Q: What does HSE06+D3(BJ) give for a sheet of Hf2VTe6 in C2/m (2 layers)?
A: The calculated band gap is 0.00 eV.